DFT results

| Formula | Space group | Case | Method | Remark | Result |
|---|---|---|---|---|---|
| cubic O3Y2 | - | complex of an oxygen-site vacancy and a hafnium atom occupying an yttrium lattice site (VO–HfY), charge 0, spin 1/2, on the Y site with 6 O at a mean 2.28 Å, about C1 symmetry, nucleus: O with 4 Y at 2.23 to 2.29 Å, 4.51 Å from the atom with the most spin | r2SCAN on HSE06 geometries | - | ¹⁷O quadrupole coupling constant 0.59 MHz; Voronoi atomic spin population ρ 0.035 electrons |
| α-Al$_2$O$_3$ | R$\bar{3}$c | Bi substituting for Al, charge +1, spin 1/2, about C3 symmetry, nucleus: O with 3 Al at 1.84 to 1.98 Å and 1 Bi at 2.08 Å, 2.08 Å from the atom with the most spin, mean of 3 alike | r2SCAN on HSE06 geometries | the sign means little, as η is near 1 | ¹⁷O quadrupole coupling constant 2.60 MHz |